Computed values

| compound | symmetry | method | mean distance from the Ta site to its 6 nearest neighbours [Å] |
|---|---|---|---|
| CaTaO2 | C2/m | GGA-PBEsol | 2.268 |